Simulation summary

formula	space group	case	theory	remark	surface energy [J m-2]
perovskite BaZrS3	Pnma	(010) surface	r²SCAN+rVV10	may be polar	0.8
Be2GeO4	I-42m	(101) surface	r2SCAN	-	0.8
RbBaSr3MgSbTe4 (110) surface	P4/nmm, tetragonal	-	r2SCAN	-	0.4
AlSb(BO3)2 (0001) surface	R-3, rhombohedral	-	r²SCAN+rVV10	-	0.7
Tc3GaAl2Si3	Pmmn	(013) surface	r2SCAN	may be polar	2.1
Mn3Co3Ge2As	P-62m	(10-11) surface	r2SCAN	-	1.4
m-Co4Al13 (100) surface	C2/m, monoclinic	no spin	r2SCAN	-	1.4
Pd2Se2S	Pmmn	(001) surface	r²SCAN+rVV10	-	0.2
HfZnGa2 (211) surface	P4/mmm, tetragonal	-	PBEsol	-	1.5
ZrW2N4 (11-23) surface	P-31m, trigonal	-	r2SCAN	-	2.1
LiRhGeO4	Imma	(110) surface	r2SCAN	-	1.3
ordered Mg0.75Hg0.25 (221) surface	Pm-3m, cubic	-	r2SCAN	-	0.7
GaGeCN	R3m	(10-11) surface	r2SCAN	may be polar	2.5
Tl5SrTiTaSe8 (110) surface	P2, monoclinic	-	r²SCAN+rVV10	-	0.3
Sn(TeO3)2 (011) surface	P21/c, monoclinic	-	r²SCAN+rVV10	-	0.8
LiMoOCl2F3	P-1	(1-10) surface	r²SCAN+rVV10	-	0.3
Sn2SbTe3 (01-13) surface	P-3m1, trigonal	-	r2SCAN	-	0.1
Zr7NbMo (22-43) surface	R3, rhombohedral	-	r2SCAN	-	1.8
Ca3YPd4 (321) surface	Im-3m, cubic	-	r2SCAN	-	0.9
NaSc2AsS2 (0001) surface	R-3m, rhombohedral	-	r2SCAN	-	0.7
NbW3 (0001) surface	R-3m, rhombohedral	-	r2SCAN	-	3.4
InNb2O6 (110) surface	P42/mnm, tetragonal	-	r2SCAN	-	0.4
K2ZnV2O7 (101) surface	P-421m, tetragonal	-	r²SCAN+U	-	0.4
Zn2SiS2 (010) surface	Pmn21, orthorhombic	-	r2SCAN	-	0.5